Calculated properties

titanium-doped SnO2 (P42/mnm) with [Ti_Sn] = 5.7×10²⁰ cm⁻³ (2.08% of that sublattice), periodic array of neutral dopants, at the undoped r2SCAN lattice, no spin-orbit coupling; r2SCAN (remark: not checked against measurements); mean energy of the second-lowest Ti d level in the conduction band (above the valence band edge): 3.48 eV; bottom of the second-lowest Ti d level in the conduction band (above the valence band edge): 3.34 eV; top of the second-lowest Ti d level in the conduction band (above the valence band edge): 3.54 eV; filling of the second-lowest Ti d level in the conduction band: 0.0 %; share on Ti of the second-lowest Ti d level in the conduction band: 78 %
P63mc ZnO containing 1.2×10²¹ cm⁻³ of Ti_Zn substitutional defects (2.78% of Zn sites), periodic array of neutral dopants, at the undoped r2SCAN lattice, no spin-orbit coupling; LAK on r2SCAN geometries (remark: not checked against measurements); mean energy of the second-lowest Ti d level in the conduction band (above the valence band edge): 3.16 eV; bottom of the second-lowest Ti d level in the conduction band (above the valence band edge): 3.13 eV; top of the second-lowest Ti d level in the conduction band (above the valence band edge): 3.23 eV; filling of the second-lowest Ti d level in the conduction band: 0.0 %; share on Ti of the second-lowest Ti d level in the conduction band: 80 %
bulk SnO2 (P42/mnm) in which Ti substitutes for 4.17 mol% of the Sn (dopant density 1.1×10²¹ cm⁻³), periodic array of neutral dopants, at the undoped r2SCAN lattice, no spin-orbit coupling; HSE06 on r2SCAN geometries (remark: not checked against measurements); mean energy of the second-lowest Ti d level in the conduction band (above the valence band edge): 4.78 eV; bottom of the second-lowest Ti d level in the conduction band (above the valence band edge): 4.66 eV; top of the second-lowest Ti d level in the conduction band (above the valence band edge): 4.87 eV; filling of the second-lowest Ti d level in the conduction band: 0.0 %; share on Ti of the second-lowest Ti d level in the conduction band: 82 %
Ti-doped InGaZnO4 (R3m, 6.25% of Ga sites, 7.7×10²⁰ cm⁻³), crystal with Ga and Zn in separate layers, periodic array of neutral dopants, at the undoped r2SCAN lattice, no spin-orbit coupling; TASK on r2SCAN geometries (remark: not checked against measurements; dopant states pin the Fermi level, so the carrier count is an estimate); mean energy of the second-lowest Ti d level in the conduction band (above the valence band edge): 3.61 eV; bottom of the second-lowest Ti d level in the conduction band (above the valence band edge): 3.60 eV; top of the second-lowest Ti d level in the conduction band (above the valence band edge): 3.61 eV; filling of the second-lowest Ti d level in the conduction band: 0.0 %; share on Ti of the second-lowest Ti d level in the conduction band: 86 %